First-principles data

| Crystal | System | Method | Remark | Energy change on reactant adsorption (adsorbed minus separated) [eV] | ΔE from infinitely separated reactants to infinitely separated products [eV] | Energy of reaction with all products still adsorbed, relative to the isolated reactants [eV] | Energy change on desorption of the product molecule (adsorbed → gas) [eV] |
|---|---|---|---|---|---|---|---|
| α-cristobalite SiO2(101) with 4.9 single silanols per nm² | reaction O-H* + BF3 → O-BF2* + HF (first ligand exchange), 1.63 nm² cell | RPBE//r2SCAN+rVV10 | not checked against measurements | -0.10 | 0.22 | -0.10 | 0.32 |